Computed values

With r²SCAN+rVV10, we obtain for a substrate-free ZrO2 film with a thickness of 3 cation layers, cut parallel to the (101) plane of the polar Pca21 crystal (c as the polar axis, unpassivated, surface polarity assigned as cleaved) (remark: not checked against measurements; the film left that phase as it relaxed, and what it became depends on the search) an excess stress per surface in the direction of the 5.06 Å cell edge (positive values tensile) of -1.02 N/m, an excess stress per surface transverse to the 5.06 Å cell edge (positive values tensile) of 2.84 N/m and a magnitude of the excess shear force per unit length per face along the 5.06 Å cell edge of 0.12 N/m.